First-principles data

r2SCAN+rVV10 gives Ba2BeP2 (No. 72) (at 600 K) a median phonon mean free path for heat conduction of 17 nm, a median group velocity vg of the heat carriers of 2.1 km/s and a median phonon lifetime (heat-carrying modes) of 7.0 ps.